Simulation summary

HfPd5Al (P4/mmm, tetragonal) / SCAN (remark: doubtful: it includes the strain energy of another functional's geometry) / energy of formation -0.9 eV/atom
Cu3Sn (Pm-3m, cubic) / SevenNet-l3i5 (machine-learned potential) / energy of formation 0.0 eV/atom; vs lab value: Cu3Sn (orthorhombic Cu3Ti type, Pmmn): formation enthalpy -32.8 kJ/mol, or -0.085 eV/atom
hexagonal YGaO3 (P63cm) / DFT-r2SCAN / energy of formation -3.0 eV/atom
Ti5Si (R32, rhombohedral) / BEEF-vdW (remark: doubtful: it includes the strain energy of another functional's geometry) / energy of formation -0.3 eV/atom
MnAuAg (I4mm) / DFT-HSE06 (remark: doubtful: it includes the strain energy of another functional's geometry) / energy of formation -0.2 eV/atom
TaNbSnO6 (Cm, monoclinic) / r2SCAN+rVV10 (remark: doubtful: it includes the strain energy of another functional's geometry) / energy of formation -2.6 eV/atom
Hf3Zr3RuS (P1, triclinic) / r2SCAN+SOC (remark: doubtful: it includes the strain energy of another functional's geometry) / energy of formation -0.5 eV/atom
Li2Sc2Ti3RuO12 (P1, triclinic) / SevenNet-l3i5 (machine-learned potential) / energy of formation -2.7 eV/atom
Y8C3NSe4 (R-3m) / PET-MAD-S 1.6 (machine-learned potential) / energy of formation -1.6 eV/atom
SrPt2GaGe (P4/nmm) / PET-OMat-S (machine-learned potential) / energy of formation -0.8 eV/atom
Al5P2AsSb2 (R3m, rhombohedral) / GAM (remark: doubtful: it includes the strain energy of another functional's geometry) / energy of formation 0.3 eV/atom
ZrTi2Co3Cu6 (Fmmm) / SevenNet-l3i5 (machine-learned potential) / energy of formation -0.2 eV/atom
BaAgBiSe3 (P21/m) / WC (remark: doubtful: it includes the strain energy of another functional's geometry) / energy of formation -1.0 eV/atom
Zr3Al2O (P4_132, cubic) / r2SCAN+D3(BJ)-ATM / energy of formation -1.4 eV/atom
Ti3Cu2AgS8 (R-3m, rhombohedral) / N12 / energy of formation -0.8 eV/atom
Hg4ZnSe4Te (Imm2, orthorhombic) / DFT-r2SCAN / energy of formation -0.3 eV/atom
Sr2Sb2O2S3 (C2/m) / SOGGA11 (remark: doubtful: it includes the strain energy of another functional's geometry) / energy of formation -1.2 eV/atom
W2Mo4AlGa (Pmmm, orthorhombic) / vdW-DF2 / energy of formation -0.1 eV/atom
Co5Cu2Al7 (P4/mmm, tetragonal) / TM (remark: doubtful: it includes the strain energy of another functional's geometry) / energy of formation -0.5 eV/atom
TiNb7Al4C4 (P3m1, trigonal) / PET-OMat-S (machine-learned potential) / energy of formation -0.6 eV/atom
Nb4Ru5Ir (P-1) / DFT-PBEsol / energy of formation -0.2 eV/atom
Sr2ZrO4 (Pbam) / DFT-r2SCAN / energy of formation -3.4 eV/atom
W2MoSe4Te2 (Cm, monoclinic) / DFT (LDA) (remark: doubtful: it includes the strain energy of another functional's geometry) / energy of formation -0.4 eV/atom
LaNiGeN (P4/nmm, tetragonal) / DFT-PBEsol / energy of formation -0.9 eV/atom